crystal	space group	system	functional	remark	result	experiment
Ga2AlNP2	I-4m2	-	PBEsol	-	calculated band gap Eg 0.61 eV	-
tetragonal CaCu2S4Si	I-42m	-	WC	-	calculated band gap Eg 1.69 eV	-
cubic CoFeMoPb	F-43m	same cell size and shape as CrFeCoPb	r2SCAN+rVV10	-	magnetic moment 0.75 μ_B/atom	-
rhombohedral PdPt2Sb2	R-3m	-1% strain applied along the [1-100] axis	PBEsol	without LO-TO splitting	highest optical phonon frequency at Γ 188 cm-1	-
cubic ordered Sn0.25Ge0.75Te	Pm-3m	-	MACE-MPA-0 (machine-learned potential)	-	volume 28.5 Å³/atom	-
BaCaBeSb2	Cmc21	-	HSE06	-	calculated minimum vertical band gap 0.844 eV	-
hexagonal O2Sn	P6_322	-	LDA	-	calculated band gap Eg 2.09 eV	O2Sn (rutile, P42/mnm): band gap 3.7 eV (0 K)
rhombohedral Mg2S3Se2Sn3	R-3m	-	M08-HX	-	calculated minimum vertical band gap 2.393 eV	-
rhombohedral AlW3Zr2	R-3m	-	SevenNet-0 (machine-learned potential)	-	volume 18.6 Å³/atom	-
monoclinic AgAl2Br8Cu	C2	-	r²SCAN	-	CBM effective mass 0.38 m_0	-
tetragonal ordered Hf0.5Ti0.5GeO4	I-4	same cell size and shape as HfZrGe2O8	HSE12s	-	calculated minimum vertical band gap 4.524 eV	-
orthorhombic AuCa2Pd	Immm	-	r2SCAN+D3(BJ)	-	D(E) averaged from about 0.4 eV below to about 0.4 eV above EF 0.431 states/eV per atom	-
rhombohedral MoPd4	R-3m	+0.75% (0001) biaxial strain	HSE06	-	D(E) averaged from about 0.2 eV below to about 0.2 eV above EF 0.816 states/eV per atom; strain energy 2.203 meV/atom; mean biaxial stress (tension positive) 2.861 GPa	-
monoclinic AsTe2	C2/m	-	PBEsol	-	formation energy per atom 0.03 eV atom⁻¹	-
orthorhombic GeO4Rh	Cmmm	-1% strain applied along the [010] axis	PBEsol	-	lowest ω_opt(Γ) (< 0 if imaginary) 123.3 cm-1	-
rhombohedral Ag4PdY	R3m	-	optB86b-vdW	-	volume 18.7 Å³/atom	-
tetragonal IrRuSnTi	I-4m2	-	LAK	-	volume 16.1 Å³/atom	-
monoclinic BrSeV	P2_1/m	-	SOGGA11-X	-	calculated band gap Eg 2.46 eV	-
tetragonal Ag4CoNi	P4/mmm	-	MACE-MPA-0 (machine-learned potential)	-	elastic stiffness constant C44 55.83 GPa; Poisson's ratio (Voigt–Reuss–Hill average) 0.336; longitudinal sound speed in the polycrystalline material 4.035 km s⁻¹; S-wave velocity of the polycrystalline material 2.006 km s⁻¹; elastic Debye temperature θD 267.8 K	-
trigonal LiSScTe	P3m1	same cell size and shape as LiLuSTe	LDA+SOC	-	calculated band gap Eg 0.75 eV	-
Sn2HgO2Cl2	C2/m	-	r2SCAN+rVV10	-	calculated band gap Eg 2.11 eV	-
1T-S2V	-	+1.2% strain applied along the [11-20] axis	r²SCAN	-	magnetic moment 0.33 μ_B/atom	-
tetragonal CuSnZr2	P4/mmm	same cell size and shape as Ti2CuSn	r²SCAN	-	D(E) averaged from about 0.2 eV below to about 0.2 eV above EF 0.780 states/eV per atom; direction-averaged Drude plasma frequency 5.348 eV; bare in-plane plasma frequency ωp,ab 5.843 eV; bare c-axis plasma frequency ωp,c 4.187 eV; ρ × λ (directional average) 8.933 10⁻¹⁶ Ω m²; bulk resistivity × MFP, basal plane 7.811 10⁻¹⁶ Ω m²	-
NaCl-type GaTe	-	[001]–[110] shear strain: +2.25%	rSCAN	-	D(E) averaged from about 0.2 eV below to about 0.2 eV above EF 0.402 states/eV per atom; mean carrier speed at the Fermi energy 11.22 10⁵ m/s; strain energy 0.830 meV/atom; shear stress component 0.573 GPa	-
monoclinic CGeSn4	Cm	-	PBEsol	without LO-TO splitting	highest optical phonon frequency at Γ 590 cm-1	-
trigonal C2Cs2Pt	P-3m1	-	rSCAN	-	formation energy per atom -0.18 eV atom⁻¹	-
cubic FeGeRuTi	F-43m	+3% strain applied along the [001] axis	revTPSS	-	volume 12.8 Å³/atom	-
Na3PoF	Pm-3m	-	HSE06	-	calculated band gap Eg 2.19 eV	-
tetragonal ordered W0.75Mo0.25Ge0.25Si1.75	P4mm	-	PET-MAD-S 1.6 (machine-learned potential)	-	lowest ω_opt(Γ) (< 0 if imaginary) 86.59 cm-1	-
orthorhombic GaO6Y3	Cmc2_1	-	HSE06	-	lowest ω_opt(Γ) (< 0 if imaginary) 94.14 cm-1	-
tetragonal ordered Ba0.5Sr0.5F2	P4/mmm	-	PBEsol	doubtful	orientationally averaged effective hole mass (harmonic average) 2.851 m_0	-
CaPdP2O6	R3	-	r²SCAN	without LO-TO splitting	highest optical phonon frequency at Γ 1255 cm-1	-